As measured, TaGe2 (P6222) has a density of 11.392 g/cm³ (CrSi2 type, X-ray density). We ran r²SCAN+rVV10 on C40 TaGe2 and found that its density is 11.36 g/cm3, its energy relative to competing phases is -4 meV/atom, its E_coh is 5.70 eV atom⁻¹ and its Fermi-level density of states is 0.39 per eV per atom.
Experimentally, ScSi (Cmcm) has a density of 3.363 g/cm³ (X-ray). We ran r2SCAN on CrB-type ScSi and found that its density is 3.35 g/cm3, its energy relative to competing phases is -78 meV/atom, its E_coh is 5.22 eV atom⁻¹ and its Fermi-level density of states is 0.49 per eV per atom.
We ran r2SCAN on LaGa2Al2 (space group I4/mmm) and found that its density is 5.44 g/cm3, its energy relative to competing phases is -17 meV/atom, its E_coh is 3.91 eV atom⁻¹ and its Fermi-level density of states is 0.45 per eV per atom.
When Na6ZnBr8 (space group Fm-3m, cubic) is calculated with r²SCAN+rVV10, the density is 3.51 g/cm3, the energy relative to competing phases is 21 meV/atom and the E_coh is 2.98 eV atom⁻¹.
When BaAlGe (space group P-6m2, hexagonal) is calculated with r2SCAN, the density is 4.61 g/cm3, the energy relative to competing phases is -22 meV/atom, the E_coh is 3.74 eV atom⁻¹ and the Fermi-level density of states is 0.46 per eV per atom.
As measured, InPO4 (orthorhombic, Cmcm) has a density of 4.9 g/cm³ (298 K). We ran r2SCAN on InPO4 (space group P6222, hexagonal) and found that its density is 3.20 g/cm3, its energy relative to competing phases is 173 meV/atom and its E_coh is 4.94 eV atom⁻¹.
When Ti2CuGa (space group Fm-3m, cubic) is calculated with r2SCAN, the density is 6.39 g/cm3, the energy relative to competing phases is 60 meV/atom, the E_coh is 4.34 eV atom⁻¹ and the Fermi-level density of states is 0.23 per eV per atom.
We ran r2SCAN on ZnCN2 (space group I-42d, tetragonal) and found that its density is 3.35 g/cm3, its energy relative to competing phases is -131 meV/atom and its E_coh is 4.81 eV atom⁻¹.
We ran r2SCAN on Nb10C7 (space group C2/m, monoclinic) and found that its density is 7.60 g/cm3, its energy relative to competing phases is 48 meV/atom, its E_coh is 7.52 eV atom⁻¹ and its Fermi-level density of states is 0.34 per eV per atom.
When TiMo (space group Cmmm, orthorhombic) is calculated with r2SCAN, the density is 7.55 g/cm3, the energy relative to competing phases is 55 meV/atom, the E_coh is 5.22 eV atom⁻¹ and the Fermi-level density of states is 1.09 per eV per atom.
We ran r2SCAN on CsCl-type CaCd and found that its density is 4.55 g/cm3, its energy relative to competing phases is -41 meV/atom, its E_coh is 1.95 eV atom⁻¹ and its Fermi-level density of states is 0.59 per eV per atom.
Experiment gives La2Zr2O7 (Fd-3m) a density of 6.05 g/cm³. When La2Zr2O7 (space group Fd-3m, cubic) is calculated with r2SCAN, the density is 6.01 g/cm3, the energy relative to competing phases is -57 meV/atom and the E_coh is 7.36 eV atom⁻¹.